With PET-OMat-S (machine-learned potential), we obtain for Cd3SnTe4 (I-42m, No. 121) a lowest zone-center optical phonon frequency (negative if imaginary) of 37.74 cm^-1. Calculations on Ti2WB6 (R-3m, No. 166) with HSE06 hybrid DFT yield a c33 of 509.3 GPa, a c44 of 260.9 GPa, a VRH Poisson's ratio of 0.168, an aggregate compressional wave velocity V_P of 9.280 km/s, a transverse wave speed c_T in a polycrystalline solid of 5.861 km/s and a θ_D from elastic constants of 943.9 K. With r2SCAN meta-GGA, we obtain for Ga2Al2BP5 (R3m) (+1.5% biaxial strain in the (10-10) plane) a lowest zone-center optical phonon frequency (negative if imaginary) of 70.06 cm^-1. Calculations on B3N2As (R32) with rev-vdW-DF2 (remark: without LO-TO splitting) yield an ω_max(Γ) of 1250 cm^-1. With PET-OMAD-S+D3(BJ) (machine-learned potential), we obtain for ZrS2 (R-3m, No. 166) (+1% biaxial strain in the (0001) plane) a volume of 21 Å^3/atom. With r2SCAN meta-GGA, we obtain for Ca2AuO2Br (R-3m) (-3% biaxial strain in the (0001) plane) a lowest zone-center optical phonon frequency (negative if imaginary) of 73.12 cm^-1, a mean clamped-ion dielectric constant of 4.166, a n_∞ (orientational average) of 2.041 and a birefringence (n_e − n_o) of -0.066. With r2SCAN meta-GGA, we obtain for MoSiB4 (P6/mmm, No. 191) an enthalpy of formation of 0.2 eV per atom. Calculations on Ni2In2Sb (P-3m1) with MACE-MPA-0 (machine-learned potential) yield an enthalpy of formation of -0.1 eV per atom. With HSE06 hybrid DFT, we obtain for HfTiNS (P-3m1, No. 164) a computed band gap of 0.0 eV. With r2SCAN meta-GGA, we obtain for ZnPbP2 (I-42d, No. 122) (+1% biaxial strain in the (001) plane) a strain perpendicular to the (001) plane of -0.972 %. Calculations on Al2B3P4Sb (R3m, No. 160) with r2SCAN meta-GGA (remark: without LO-TO splitting) yield an ω_max(Γ) of 757 cm^-1. With r2SCAN-L, we obtain for Cs2TeCl4I2 (I4/m) a hole effective mass m_h* harmonically averaged over directions of 2.409 m_0. Calculations on La2Br4ICl (Amm2) with HSE06 hybrid DFT yield a computed minimum direct energy gap of 3.428 eV. With HSE06 hybrid DFT, we obtain for BaNiZnAl2 (I4mm, No. 107) (remark: without LO-TO splitting) an ω_max(Γ) of 272 cm^-1. Calculations on Ti2Ni (I4/mmm, No. 139) (-1.2% biaxial strain in the (001) plane) with PET-OMAD-S (machine-learned potential) yield a lowest zone-center optical phonon frequency (negative if imaginary) of 170.5 cm^-1. Calculations on TaCo2P2 (P-3m1, No. 164) with DFT (PBEsol) yield a volume of 13 Å^3/atom.